Relaxed structures from a DFT study of the aqueous equilibrium [Mo(OH)4(H2O)2] + C2H5NO2 ⇌ [Mo(C2H4NO2)(OH)3(H2O)] + 2 H2O; ligand, in any protonation state: glycinate

They can include metastable forms and fragments. Learned potentials proposed many of the starting structures.

A dissolved species (2 C, 9 H, 1 Mo, 1 N and 6 O atoms, triplet), relaxed in B3LYP-D4 in a continuum of water:
19
pbc="F F F"
Mo -0.045 0.959 -0.569
N 0.298 -1.273 -0.246
C -0.618 -1.829 0.763
C -1.08 -0.726 1.704
O -0.843 0.48 1.283
O -1.652 -0.978 2.765
H 1.27 -1.394 0.054
H 0.212 -1.783 -1.129
H -0.165 -2.648 1.34
H -1.516 -2.224 0.264
O -0.65 2.804 -0.55
O 1.272 0.759 -1.959
O -1.655 0.559 -1.665
O 1.73 1.533 0.668
H -0.149 3.41 0.02
H 1.026 0.189 -2.707
H -1.751 -0.362 -1.953
H 2.602 1.281 0.32
H 1.716 1.243 1.596

A dissolved species (2 C, 9 H, 1 Mo, 1 N and 6 O atoms, triplet), relaxed in B3LYP-D4 in a continuum of water:
19
pbc="F F F"
Mo -1.195 -0.528 -1.51
N 2.267 0.823 1.433
C 1.049 0.565 2.244
C -0.127 0.12 1.385
O -1.196 -0.145 1.96
O 0.091 0.06 0.129
H 2.104 1.55 0.723
H 2.575 -0.022 0.932
H 1.284 -0.212 2.984
H 0.787 1.489 2.777
O -0.947 1.258 -2.194
O 0.111 -1.884 -1.929
O -2.392 -1.084 -3.037
O -2.624 -0.887 -0.288
H 3.046 1.135 2.029
H -1.404 1.421 -3.037
H 0.878 -1.898 -1.33
H -1.964 -1.081 -3.906
H -2.343 -0.678 0.635

A dissolved species (2 C, 11 H, 1 Mo, 1 N and 7 O atoms, triplet), relaxed in B3LYP-D4 in a continuum of water:
22
pbc="F F F"
Mo -0.342 -1.512 -0.156
N 0.349 2.058 0.812
C 1.576 1.995 -0.017
C 1.466 0.992 -1.166
O 0.442 0.224 -1.192
O 2.373 0.993 -2.008
H 0.125 1.093 1.214
H -0.461 2.372 0.263
H 2.411 1.694 0.632
H 1.795 2.992 -0.422
O -0.039 -0.479 1.526
O -2.41 -0.553 0.243
O -1.296 -1.861 -1.829
O -0.998 -3.171 0.76
O 1.345 -2.422 -0.376
H -2.926 -0.41 -0.568
H -1.907 -3.097 1.087
H -1.026 -1.28 -2.56
H 2.033 -1.908 -0.832
H -0.579 -0.738 2.29
H 0.469 2.72 1.588
H -2.399 0.298 0.711

A dissolved species (2 C, 11 H, 1 Mo, 1 N and 7 O atoms, triplet), relaxed in B3LYP-D4 in a continuum of water:
22
pbc="F F F"
Mo 0.904 -0.561 0.25
N 0.04 0.731 -1.292
C -1.359 0.543 -1.744
C -2.416 1.113 -0.79
O -3.608 0.948 -1.133
O -2.035 1.729 0.253
H 0.651 0.613 -2.107
H 0.164 1.71 -1.01
H -1.501 1.041 -2.716
H -1.55 -0.529 -1.891
O -0.697 -1.547 0.778
O 2.433 0.62 0.511
O 1.544 -1.683 -1.168
O -0.012 0.947 1.667
O 1.89 -1.841 1.749
H -1.558 -1.102 0.797
H 2.312 1.579 0.429
H 2.07 -2.46 -0.911
H -0.346 0.548 2.487
H -0.825 1.303 1.182
H 2.596 -1.421 2.269
H 1.303 -2.282 2.388

A dissolved species (2 C, 7 H, 1 Mo, 1 N and 5 O atoms, singlet), relaxed in B3LYP-D4 in a continuum of water:
16
pbc="F F F"
Mo -0.677 0.091 -0.907
N -0.156 0.955 1.028
C 0.133 -0.114 2.01
C 0.619 -1.373 1.303
O 1.167 -2.279 1.928
O 0.391 -1.429 0.018
H -0.916 1.555 1.362
H 0.656 1.575 0.931
H -0.796 -0.375 2.538
H 0.874 0.198 2.76
O 0.236 1.611 -1.82
O -2.368 0.096 -0.915
O -0.127 -0.851 -2.749
H 0.385 2.4 -1.277
H 0.314 -0.32 -3.437
H 0.263 -1.741 -2.773

A dissolved species (2 C, 9 H, 1 Mo, 1 N and 6 O atoms, singlet), relaxed in B3LYP-D4 in a continuum of water:
19
pbc="F F F"
Mo -0.375 0.354 1.047
N 0.267 1.113 -0.94
C 1.614 0.606 -1.291
C 2.313 -0.063 -0.112
O 1.595 -0.312 0.943
O 3.504 -0.375 -0.202
H -0.383 0.943 -1.71
H 0.297 2.13 -0.828
H 1.525 -0.157 -2.078
H 2.26 1.406 -1.679
O -0.824 -1.19 2.256
O -0.292 1.803 1.922
O -2.534 0.34 0.794
O -0.663 -1.482 -0.55
H -0.042 -1.616 2.64
H -2.941 0.423 -0.083
H -3.023 -0.358 1.265
H -1.243 -1.33 -1.314
H -1.055 -2.236 -0.081

A dissolved species (2 C, 11 H, 1 Mo, 1 N and 7 O atoms, singlet), relaxed in B3LYP-D4 in a continuum of water:
22
pbc="F F F"
Mo -0.065 0.982 -0.542
N -0.103 -0.613 1.057
C 1.155 -0.909 1.774
C 2.226 -1.623 0.941
O 1.931 -2.05 -0.221
O 3.335 -1.784 1.497
H -0.44 -1.484 0.636
H -0.807 -0.37 1.76
H 1.578 0.027 2.164
H 0.953 -1.563 2.64
O -0.831 1.905 -2.154
O 1.35 1.729 0.001
O -2.068 -0.337 -0.872
O 0.704 -0.507 -1.823
O -1.473 2.213 0.527
H -0.525 1.542 -3
H -2.698 -0.407 -0.136
H -2.583 0.025 -1.611
H 1.224 -1.193 -1.279
H 1.189 -0.274 -2.631
H -2.027 2.839 0.03
H -2.023 1.853 1.243

A dissolved species (2 C, 9 H, 1 Mo, 1 N and 6 O atoms, singlet), relaxed in B3LYP-D4 in a continuum of water:
19
pbc="F F F"
Mo -0.219 -1.129 1.238
N 1.17 1.358 -1.263
C 0.252 0.507 -2.068
C 0.578 -0.98 -1.883
O 0.535 -1.441 -0.693
O 0.875 -1.663 -2.881
H 2.144 1.263 -1.578
H 0.919 2.35 -1.358
H 0.34 0.789 -3.123
H -0.771 0.704 -1.718
O -1.237 -0.249 2.894
O -1.975 -1.114 0.285
O 0.956 0.517 1.24
O 0.329 -2.572 1.955
H -0.881 0.492 3.414
H -2.205 -0.227 2.985
H 1.126 1.099 -0.216
H -2.744 -0.873 0.826
H 0.808 1.167 1.945

A dissolved species with 12 outer waters (2 C, 33 H, 1 Mo, 1 N and 18 O atoms, triplet), relaxed in B3LYP-D4 in a continuum of water:
55
pbc="F F F"
Mo -1.312 0.728 -0.211
N -1.201 -1.359 0.658
C -2.211 -1.618 1.693
C -2.812 -0.313 2.184
O -2.555 0.717 1.451
O -3.505 -0.267 3.209
H -0.266 -1.519 1.052
H -1.314 -2.021 -0.119
H -1.795 -2.17 2.547
H -3.038 -2.216 1.28
O -1.819 2.534 -0.736
O 0.228 0.174 -1.251
O -2.69 0.069 -1.521
O 0.098 1.578 1.213
H -1.471 3.24 -0.165
H 0.065 -0.434 -2.015
H -2.682 -0.901 -1.636
H 1.025 1.771 0.916
H 0.185 1.115 2.097
O -1.996 -2.721 -1.887
H -2.508 -3.428 -2.307
H -1.382 -2.385 -2.58
O -0.761 3.155 -3.247
H 0.173 2.945 -3.03
H -1.217 3.016 -2.385
O -0.303 -1.301 -3.516
H -0.848 -0.56 -3.897
H 0.383 -1.511 -4.167
O 0.547 0.321 3.499
H 0.836 -0.553 3.145
H -0.189 0.152 4.135
O 2.744 2.106 3.372
H 2.779 2.207 2.402
H 1.99 1.497 3.517
O 2.685 2.011 0.463
H 2.507 2.342 -0.443
H 2.839 1.046 0.325
O -1.55 -0.05 5.259
H -2.323 -0.184 4.672
H -1.48 -0.87 5.77
O 1.725 2.274 -2.193
H 2.377 1.942 -2.829
H 1.225 1.474 -1.893
O 2.522 -0.681 -0.017
H 3.083 -1.179 -0.656
H 1.695 -0.441 -0.504
O 1.388 -1.87 2.118
H 1.924 -1.52 1.359
H 1.828 -2.679 2.415
O -1.976 0.745 -4.048
H -1.5 1.597 -3.917
H -2.326 0.543 -3.138
O 4.134 -2.084 -1.77
H 4.344 -1.576 -2.57
H 3.701 -2.887 -2.102

A dissolved species with 12 outer waters (2 C, 33 H, 1 Mo, 1 N and 18 O atoms, triplet), relaxed in B3LYP-D4 in a continuum of water:
55
pbc="F F F"
Mo -0.896 -0.055 0.182
N -0.208 -2.21 0.293
C -1.117 -3.037 1.098
C -1.826 -2.162 2.116
O -1.784 -0.897 1.865
O -2.402 -2.644 3.101
H 0.729 -2.237 0.719
H -0.141 -2.587 -0.657
H -0.597 -3.859 1.611
H -1.891 -3.477 0.451
O -1.771 1.67 0.373
O 0.398 0.134 -1.239
O -2.395 -0.634 -1.032
O 0.693 0.565 1.575
H -1.266 2.32 0.904
H 0.121 -0.162 -2.143
H -2.2 -1.481 -1.479
H 1.639 0.378 1.313
H 0.606 0.182 2.493
O 2.129 -2.355 2.239
H 1.58 -1.89 2.902
H 2.634 -1.631 1.814
O -2.674 0.839 -3.268
H -2.44 1.745 -2.974
H -2.661 0.318 -2.417
O 3.392 2.709 -2.56
H 3.378 2.773 -3.527
H 2.467 2.909 -2.275
O 3.128 0.071 -1.64
H 2.148 0.056 -1.531
H 3.314 0.969 -1.997
O -1.74 -1.017 5.223
H -2.146 -1.567 4.513
H -2.276 -0.21 5.254
O 3.241 -0.062 1.024
H 3.912 0.511 1.423
H 3.348 0.019 0.036
O 0.657 -0.605 3.98
H -0.206 -0.72 4.458
H 1.262 -0.205 4.623
O -0.43 -0.566 -3.764
H 0.092 -0.339 -4.548
H -1.233 0.021 -3.768
O 0.446 3.363 1.318
H 0.655 3.334 0.358
H 0.655 2.451 1.606
O 0.894 2.893 -1.459
H 0.77 1.92 -1.37
H 0.017 3.199 -1.777
O -1.216 -2.865 -2.471
H -0.905 -2.165 -3.088
H -1.673 -3.515 -3.025
O -1.856 3.171 -1.935
H -2.41 3.96 -1.834
H -1.943 2.672 -1.085

A dissolved species with 12 outer waters (2 C, 33 H, 1 Mo, 1 N and 18 O atoms, singlet), relaxed in B3LYP-D4 in a continuum of water:
55
pbc="F F F"
Mo 0.92 0.36 1.172
N 1.901 1.404 -0.517
C 3.289 0.925 -0.704
C 3.739 -0.02 0.403
O 2.869 -0.365 1.293
O 4.903 -0.45 0.415
H 1.39 1.342 -1.401
H 1.9 2.402 -0.26
H 3.373 0.372 -1.651
H 4.002 1.762 -0.753
O 0.279 -1.334 2.147
O 0.912 1.665 2.253
O -1.206 0.64 0.66
O 0.825 -1.118 -0.654
H 1.004 -1.786 2.626
H -1.595 0.463 -0.243
H -1.79 0.176 1.319
H 0.561 -0.718 -1.516
H 0.253 -1.901 -0.499
O -3.349 -2.839 0.934
H -2.397 -3.066 0.757
H -3.755 -3.647 1.282
O -3.338 2.574 -2.735
H -3.659 2.5 -3.646
H -2.396 2.866 -2.812
O -2.325 -0.815 2.627
H -2.803 -1.53 2.157
H -1.382 -1.122 2.646
O -4.13 -1.881 -1.508
H -5.051 -1.583 -1.46
H -3.935 -2.26 -0.615
O -0.646 3.144 -2.594
H -0.728 3.25 -1.619
H -0.303 2.236 -2.718
O -0.707 -3.096 0.486
H -0.339 -2.496 1.213
H -0.277 -3.957 0.604
O -1.068 3.398 0.162
H -1.199 2.476 0.475
H -1.873 3.88 0.401
O 2.44 -2.652 3.5
H 2.309 -3.592 3.693
H 3.33 -2.601 3.076
O 0.02 0.34 -2.814
H 0.101 -0.008 -3.715
H -0.927 0.198 -2.545
O 4.999 -2.425 2.389
H 4.996 -1.739 1.677
H 5.331 -3.229 1.963
O 1.563 4.278 0.269
H 1.677 4.845 -0.508
H 0.603 4.061 0.282
O -2.394 0.208 -1.693
H -3.046 -0.538 -1.66
H -2.871 0.999 -2.043

A dissolved species with 12 outer waters (2 C, 33 H, 1 Mo, 1 N and 18 O atoms, singlet), relaxed in B3LYP-D4 in a continuum of water:
55
pbc="F F F"
Mo 0.21 1.034 -0.065
N 0.985 2.113 -1.849
C 2.292 1.556 -2.262
C 2.902 0.66 -1.193
O 2.165 0.351 -0.175
O 4.052 0.221 -1.335
H 0.36 2.17 -2.656
H 1.106 3.077 -1.514
H 2.157 0.931 -3.158
H 3.014 2.345 -2.518
O -0.306 -0.613 0.969
O 0.249 2.337 1.059
O -2.009 1.298 -0.405
O -0.194 -0.372 -1.778
H 0.457 -1.146 1.256
H -2.341 1.898 0.304
H -2.521 0.465 -0.264
H -0.571 -0.071 -2.646
H -0.7 -1.193 -1.537
O 4.253 -2.08 0.239
H 4.241 -1.236 -0.273
H 5.028 -2.011 0.817
O -0.076 -3.949 0.554
H 0.372 -4.729 0.196
H 0.637 -3.412 0.978
O -2.424 2.699 1.907
H -1.466 2.886 1.855
H -2.857 3.546 2.092
O -2.283 -0.128 2.646
H -2.471 0.818 2.495
H -1.497 -0.325 2.054
O -3.443 -0.982 0.276
H -3.234 -0.795 1.223
H -4.41 -0.997 0.208
O 1.907 -2.42 1.723
H 2.002 -1.873 2.54
H 2.727 -2.263 1.2
O 2.15 -0.756 3.9
H 2.026 -1.174 4.765
H 1.469 -0.038 3.861
O 0.264 1.253 3.757
H -0.584 0.775 3.728
H 0.327 1.66 2.87
O 1.302 4.685 -0.101
H 0.596 5.337 -0.224
H 0.894 3.975 0.437
O -2.386 -2.365 -3.846
H -2.114 -2.551 -2.917
H -1.956 -3.05 -4.38
O -1.329 0.147 -4.167
H -1.767 -0.741 -4.153
H -2.055 0.788 -4.123
O -1.683 -2.551 -1.182
H -1.115 -3.089 -0.577
H -2.353 -2.111 -0.612
